{"formula": "α-cristobalite SiO2(101) with 4.9 single silanols per nm²", "case": "band of the bend of OH bonded to Hf and Si (mixed with the Si-O stretch of OH bonded to Si; bend of OH bonded to Si; 2 modes per cell) at the reacting site before the step Hf-O-H* + Zr(NMe2)4 → Hf-O-Zr(NMe2)3* + HNMe2 (earlier: HfCl4 binds at O-H and loses Cl as HCl, then H2O replaces the grafted group's Cl with OH, releasing HCl (three times)), 1.6 nm² cell", "xc": "r²SCAN+rVV10", "remark": "not checked against measurements", "IR intensity per cell from the dynamic dipole normal to the surface [km/mol]": 16}
{"formula": "Si(100)-(2×1), with one NH2 and one H on each dimer, and every NH2 on the same side of the row", "case": "band of the wag of CH2 bonded to C and N (mixed with the umbrella of CH3 bonded to C; 3 modes per cell) at the reacting site after the step N-H* + Hf(NEtMe)4 → N-Hf(NEtMe)3* + HNEtMe, 1.2 nm² cell", "xc": "PBEsol", "remark": "not checked against measurements; the product may have lower forms; rough, from few k-points", "sum of the two in-plane components of the infrared intensity per cell [km/mol]": 70}